Calculated properties

Nb2 Ta13(001) (space group P4₂/mnm, #136); r²SCAN; WF: 3.92 eV
Sr3HgHf2Zr2O12 (space group R-3); r²SCAN; magnetization M: 0.00 μB per atom
O3 Sc1 Y1 (space group P6₃cm, #185), temperature: 300; Boltzmann equation in r²SCAN; mean phonon thermal conductivity at 300 K calculated with the r2SCAN functional: 11.6 W m⁻¹ K⁻¹; 300 K lattice thermal conductivity (LTC) in the lowest-κ direction from r2SCAN Boltzmann transport calculations: 11.22 W m⁻¹ K⁻¹; highest-to-lowest directional ratio of lattice thermal conductivity κl at 300 K obtained by solving the BTE with r2SCAN force constants: 1.06; ⟨Γ/ω⟩ (phonon BTE, r2SCAN, 300 K): 1.73 %; ratio of coherence conductivity κc to total lattice thermal conductivity κL at 300 K (BTE with the r2SCAN functional): 6.47 % [experimental value: O3 Sc1 Y1 (cubic sesquioxide, Ia-3): thermal conductivity = 4.1 W/(m K) (single crystal, undoped)]
O6 Sn3 Ti1 (space group R3, #146); HSE06; computed Eg: 2.47 eV